DFT results

When Cd2 Mg1 O4 Zn1 (No. 38) is calculated with DFT-LDA (remark: doubtful: it includes the strain energy of another functional's geometry), the energy of mixing ΔE_mix (reference states: MgZn3O4 and MgCd3O4, both in space group Amm2) is 3.487 meV per atom.